Calculated properties

At the r2SCAN+rVV10 level, the band of the antisymmetric deformation of CH3 bonded to Si (6 modes per cell) at the reacting site after the step O-H* + SiMe3(NMe2) → O-SiMe3* + HNMe2 on α-cristobalite SiO2(101) with 4.9 single silanols per nm² (1.6 nm² cell) (remark: not checked against measurements; the product may have lower forms) shows an infrared intensity per cell for polarization perpendicular to the surface of 8.4 km/mol.
According to r2SCAN, an O atom (bonded to 1 In and 2 Ga; 4.00 Å from the defect) at an O vacancy (charge +2; the missing O was bonded to 4 Ga; nearest metals Ga at 2.2 Å, Ga at 2.3 Å, Ga at 3.1 Å, Ga at 3.1 Å and Ga at 3.1 Å) in amorphous In-Ga mixed oxide with a molar In-to-Ga ratio of 1:5 (remark: not checked against measurements; a learned potential made the glass; includes a lasting rearrangement of the glass; without the cell's charged background, about 0.2 eV higher per unit of positive charge; with the core hole its sign may differ) has an initial-state O 1s binding energy relative to the average for oxygen in the defect-free film of -0.26 eV and a defect-induced initial-state shift in the O 1s binding energy of the same atom of 0.31 eV.
At the ωB97X-D3(BJ) level, the gas-phase reaction Hf(MeCp)2(CH3)2 + Si(OH)2(OSiH3)2 → Hf(OSi(OH)(OSiH3)2)(MeCp)2(CH3) + CH4 (second reactant: a molecular model of a geminal silanol; surface modeled: silica) shows a newly formed Hf–O bond distance in product 1 of 1.99 Å, a Mayer bond order between the newly bonded Hf and O atoms in the first product of 0.85, a partial atomic charge (Hirshfeld) on Hf in product 1 of 0.59 e, a H–C internuclear separation for the new bond in the second-listed product of 1.10 Å and a Mayer bond index for the H-C bond formed in the second product of 1.00.
At the G0W0@ωB97X-D3(BJ)//ωB97X-D3(BJ) level, gaseous InCl3(CO) (name: carbonyltrichloroindium) (remark: not checked against measurements) shows a negative of the energy of occupied level 2 relative to vacuum, counted from the highest, degenerate levels grouped of 11.9 eV, a negative of the energy of occupied level 3 relative to vacuum, counted from the highest, degenerate levels grouped of 12.2 eV, a negative of the energy of occupied level 4 relative to vacuum, counted from the highest, degenerate levels grouped of 13.0 eV, a negative of the energy of occupied level 5 relative to vacuum, counted from the highest, degenerate levels grouped of 14.6 eV, a negative of the energy of occupied level 6 relative to vacuum, counted from the highest, degenerate levels grouped of 17.0 eV and a negative of the energy of occupied level 7 relative to vacuum, counted from the highest, degenerate levels grouped of 18.5 eV.
At the PBEsol level, cation-codoped polar orthorhombic ZrO2 containing La (6.25% of cation sites) and Nb (6.25% of cation sites) ((001) film, 0% biaxial strain, one Zr28La2Nb2O64 SQS, lowest-barrier unconstrained switching path found, 32 f.u.) (remark: not checked against measurements) shows a ferroelectric switching energy barrier of 17.6 meV per formula unit.
According to r2SCAN + transition-state theory, a substitutional fluorine impurity (F_O) in amorphous In-Ga-Zn-O of composition In:Ga:Zn = 1:3:6 (mean across sites) (remark: a learned potential made the glass; not checked against measurements; a lower hop is often missed; one hop doesn't show how mobile it is) has a log₁₀(k/s⁻¹) for the lowest-barrier F hop to another site, q = +1, 100 °C of -4.9, a log₁₀(k/s⁻¹) for the lowest-barrier F hop to another site, q = +1, 250 °C of 0.2 and a log₁₀(k/s⁻¹) for the lowest-barrier F hop to another site, q = +1, 400 °C of 3.0.
According to DD-r2SCAN + one-dimensional multiphonon theory with HSE06 coupling, Hg on Sn's site in rutile SnO2 [P42/mnm] (net spin 2 μB at charge 0 and 1 μB at charge -1) (remark: from an extrapolated curve; depends on where the coupling is taken; such values missed their lab check badly, and real capture can be far faster) has a σn (direct multiphonon, 300 K, q = 0) of 7.5e-19 cm².
According to ωB97M-V//ωB97X-D3(BJ), the gas-phase dissociative electron attachment e⁻ + PH(NEt2)2 → P(NEt2)2 + H⁻ (remark: not checked against measurements) has a 0 K thermochemical threshold energy of 2.44 eV.
At the RPBE ΔSCF on r2SCAN+rVV10 geometries level, an S atom (in C2H5S; bonded to C, and to 4 Ti of the surface) of reacted EtSH (split into C2H5S (on Ti) and H (on Ti)) on clean (0001) surface of titanium (surface coverage 0.84 nm⁻²) (remark: its lab check passed, but had no case like this; other products may be lower) shows a S 2p3/2 binding energy (referenced to the Fermi level, calibrated to one measured line) of 162.73 eV.
According to r2SCAN molecular dynamics, the recoil ejection of Si(SiH)F2 from the surface of hydrogen-terminated silicon (111) surface (one H per topmost atom) after uptake of 1.7 HF per square nanometer (Si(SiH)F2 with 3 Si-Si bonds to the surface given 24.88 eV of translational energy straight out along the normal, its Si starting 2.98 Å under the highest atom, single run in a 1.15 nm² cell at 0 K) has a Δz of Si(SiH)F2 at 63.56 fs of 3.50 Å and a Δz of Si(SiH)F2 at 74.91 fs of 4.03 Å.
According to HSE06 on r2SCAN+rVV10 geometries, B4 AlN with 4.17% P occupancy of the anion site (Al48P2N46 supercell, zero stress) (remark: this method missed its lab check) has a calculated bandgap (counting any defect levels) of 4.71 eV.
At the r2SCAN with half a core hole level, an O atom (neighbours Zn at 2.08 Å (which has 5 O), In at 2.15 Å (6 O), In at 2.20 Å (5 O), In at 2.40 Å (5 O), In at 2.42 Å (6 O)) in amorphous In-Zn mixed oxide with a molar In-to-Zn ratio of 2:1 (sample 5, generated by quenching, no defect introduced, smeared by 1 eV, energy axis anchored to the peak position measured for ZnO) (remark: such values missed their lab check; a learned potential made the glass) shows an oxygen K-edge XAS onset (0.25 Mb cross-section threshold) of 531.39 eV, an intensity-weighted mean energy of the O K-edge absorption (528–548 eV) of 538.21 eV, a position of the 1st of 2 absorption peaks at the O K edge of 534.8 eV and an O K-edge photoabsorption peak location (no. 2 of 2) of 538.6 eV.
According to r2SCAN with a full core hole, an O atom (of a hydroxyl; neighbours Ga at 1.94 Å (which has 4 O), Zn at 2.19 Å (5 O), Zn at 2.31 Å (4 O); H at 0.973 Å; 0.97 Å from the defect) at interstitial H (charge +1; as a hydroxyl; nearest metals Zn at 2.4 Å, Ga at 2.5 Å, In at 2.7 Å, Zn at 2.8 Å and Ga at 3.1 Å) in amorphous indium gallium zinc oxide with an atomic ratio of In:Ga:Zn = 2:1:1 (spectral broadening 1 eV, measured ZnO peak used as the energy calibration standard) (remark: not checked against measurements; a learned potential made the glass) has an absorption cross-section at the only O K-edge peak of 1.93 Mb.
According to rev-vdW-DF2, an ordered monolayer of the amine C12H27N (R-NH2 → RNH2*, R = dodecyl) on bare WC(0001), ending in W (5.47 molecules per nm², 2 per cell) (remark: this kind of calculation missed its lab check) has a molecular layer thickness, taken as the vertical distance from the uncoated surface's top atom to the layer's top atom, H not counted of 16.2 Å.
According to DD-RSH-CAM, Ta replacing Mg in magnesium aluminium oxide spinel [Fd-3m] has a q_max (stable charge states) of 3 e and a q_min (lowest stable charge state) of -2 e.
At the RPBE//rev-vdW-DF2 level, the reaction CH3CH2I* → C2H5* + I* on Ru(0001) precovered with 4.9 I per nm² (1.02 nm² cell) (remark: further bonds break past the saddle; the reactant is unbound in this method, so this means little) shows a transition-state energy relative to the adsorbed reactant of 0.61 eV.
According to r2SCAN+rVV10, the reaction O-W(NtBu)2(NMe2)* + H2O → O-W(NtBu)2(OH)* + HNMe2 (co-reactant's ligand exchange; following O-H* + W(NtBu)2(NMe2)2 → O-W(NtBu)2(NMe2)* + HNMe2; the grafted W is bonded to two O of the surface) on hydroxylated monoclinic HfO2(-111), with 2.3 terminal OH and 2.3 bridging OH per nm² (1.31 nm² cell) (remark: not checked against measurements) has an adsorption energy prior to reaction, negative for binding of -1.32 eV, a reaction energy with both reactants and products at infinite separation of -0.35 eV, an energy change from the separated reactants to the separated products, at the energetically preferred site found of -0.53 eV, a product-complex energy relative to the separated reactants (products adsorbed, not yet desorbed) of -1.05 eV and an energy cost of desorbing the gaseous product from the surface of 0.71 eV.
At the optB88-vdW//rev-vdW-DF2 level, the reaction Si3H8* → SiH3SiH2* + SiH3* on Ni/Si-terminated NiSi(111) precovered with 0.6 iPr-dad per nm² (1.54 nm² cell, iPr-dad: 1,4-diisopropyl-1,4-diazabutadiene) (remark: the same calculation in rev-vdW-DF2 missed its lab check on clean surfaces' barriers; a lower path, on which other bonds change too, may exist; the clean surface's value is doubtful; the clean surface's cell may differ in width) shows a change in transition-state energy from the clean surface, with both energies relative to the gas of -0.13 eV.
At the r2SCAN level, cation-codoped polar orthorhombic ZrO2 containing Ge (3.12% of cation sites) and Ce (3.12% of cation sites) (zero pressure, one Zr30GeCeO64 SQS) shows an εr^S (static, mean) of 26.9, an ε11^S (static, a = long axis) of 21.9, a κ along b (static, fixed strain) of 29.1 and a static dielectric constant along the polar c axis at fixed strain of 29.7.
At the PBEsol on r2SCAN+rVV10 geometries level, a Pca2_1 ZrO2 (101) slab in vacuum (8 cation layers) (P along c, adsorption of 1 OH⁻ on the P+ surface and 1 H⁺ on the P− surface per 37 Å²) (remark: not checked against measurements; the bare film is only metastable) shows a total-energy change per pair of compensating surface charges, relative to the bare film, with H2O consumed (negative if favored) of -2.963 eV.
At the HSE06 level, an As vacancy near the interface of HfO2 on Ga-terminated GaAs(001) (7.6 Å into the GaAs from interface 1, the upper cation-terminated (001) face of GaAs against HfO2, at a site bonded to 4 Ga) (remark: one site in one model; a metastable level; this method missed its lab check) shows an E(0/-1) − EV, with EV of amorphous HfO2 of 2.68 eV and an Ec − E(0/-1), amorphous HfO2 of 2.87 eV.
According to r2SCAN, an In atom (bonded to 5 O; 2.59 Å from the defect) at interstitial H (charge +1; as a hydroxyl; nearest metals Ga at 2.4 Å, Ga at 2.6 Å, In at 2.6 Å, Zn at 2.8 Å and In at 3.3 Å) in amorphous indium gallium zinc oxide with an atomic ratio of In:Ga:Zn = 1:4:1 (remark: not checked against measurements; a learned potential made the glass; includes a lasting rearrangement of the glass; without the cell's charged background, about 0.2 eV higher per unit of positive charge; with the core hole its sign may differ) has an initial-state In 1s binding energy relative to the average for indium in the defect-free film of 0.48 eV and a defect-induced initial-state shift in the In 1s binding energy of the same atom of 0.30 eV.
At the r2SCAN with HSE06 band edges level, Ce replacing Sr in ferroelectric strontium bismuth tantalum oxide (remark: a further charge may be stable; not checked against measurements) shows a q_max (stable charge states) of 2 e.
At the HSE06 on r2SCAN geometries level, a Zn atom (bonded to 5 O; 3.18 Å from the defect) at an O vacancy holding two H (charge +2; as one H on metal and a hydroxyl; the missing O was bonded to 2 In and 2 Zn; nearest metals Zn at 1.9 Å, In at 2.4 Å, Zn at 2.7 Å, In at 2.7 Å and Zn at 3.1 Å) in amorphous In-Zn mixed oxide with a molar In-to-Zn ratio of 1:2 (remark: such values missed their lab check; a learned potential made the glass) shows a ⁶⁷Zn NQCC (C_Q) of -21.5 MHz.
According to harmonic transition-state theory on optB88-vdW//rev-vdW-DF2, the reaction Si3H8* → SiH3SiH2* + SiH3* on Si-terminated tetragonal WSi2(112) precovered with 4.0 N(CH3)2 per nm² (1.24 nm² cell) (remark: the same calculation in rev-vdW-DF2 missed its lab check on clean surfaces' barriers) has a log10 of the forward rate constant in s⁻¹ at 200 °C of -9.4, a log10 of the forward rate constant in s⁻¹ at 300 °C of -5.9, a log10 of the forward rate constant in s⁻¹ at 400 °C of -3.4, a log10 kb (s⁻¹ per site, unit coverages) at 300 °C of -9.2 and a log10 of the reactive sticking probability at 300 °C, assuming no blocking by the layer of -17.6.
According to rev-vdW-DF2, SbBr3(cr) (crystal of discrete molecules packed in Pnma, primitive cell of 4 f.u.) (remark: this method missed its lab check on differences between like compounds; melting and decomposition are ignored; the crystal's vibrations may need more k-points; this functional's sublimation energies depend on the pseudopotentials) has a decadic logarithm of the saturation pressure p_sat in Pa at 25 °C of -0.6, a decadic logarithm of the saturation pressure p_sat in Pa at 50 °C of 0.5, a decadic logarithm of the saturation pressure p_sat in Pa at 100 °C of 2.3, a decadic logarithm of the saturation pressure p_sat in Pa at 150 °C of 3.7 and a T_sub at a vapor pressure of 1 Torr of 367 K.
According to PBEsol, [1-210](10-16) STGB of hcp Zr (remark: the same calculation in r2SCAN missed its lab check) has a GBE (grain boundary energy) of 0.658 J/m².
At the LAK on r2SCAN geometries level, a Ga atom (bonded to 4 O; 2.66 Å from the defect) at interstitial H (charge -1; as a hydroxyl; nearest metals Ga at 2.4 Å, Ga at 2.5 Å, Ga at 2.7 Å, Ga at 2.7 Å and Ga at 2.8 Å) in amorphous Ga2O3 (a-Ga2O3) (remark: such values missed their lab check; a learned potential made the glass; metals trap two of the electrons) shows a ⁷¹Ga quadrupolar coupling constant C_Q of -14.6 MHz.
At the DD-PBE0 on HSE06 geometries level, Na on Al's site in wurtzite AlN [P63mc] (charge +2, spin 1, about C3v symmetry, nucleus: Na with 4 N at 2.21 to 2.28 Å, part of the defect, 2.21 Å from the atom with the most spin) (remark: the ground state is unsure; may be spin-contaminated) shows a ²³Na NQCC of 0.54 MHz and an atomic spin population (Voronoi partitioning) of 0.083 electrons.
At the B3LYP-D4/C-PCM level, the second intermediate in the aqueous cleavage of the Si-O bond of Si(OH)2F-OH by water (3 further explicit waters, in pure water, associative path; at this point: adduct) shows a Si-O bond distance (bond to the leaving group) of 1.774 Å.
According to r2SCAN, interfacial Zn in the Ru(0001)/Ti(0001) coincidence cell (solute coverage 1 atom per 1.01 nm², 16:13 coincidence cell, 13.9° rotation, Ti strained 2.2% and 2.2%) (remark: this method missed its lab check; an idealized interface, with no sites tried inside the Ti; the conductor would break within itself first) has a Rice-Wang change in cleavage work per impurity atom (negative when embrittling), impurity left on the Ru side of the cleaved interface of -0.72 eV and an areal change in interface separation energy caused by the solute, solute left on the Ru surface of -0.11 J/m².
According to HSE06, Gd replacing B in zinc-blende boron monophosphide (remark: not converged with the cell's size; 4f levels left out) has a donor level (+/0) above Ev of 0.39 eV and a donor ionization energy (+/0) of 1.57 eV.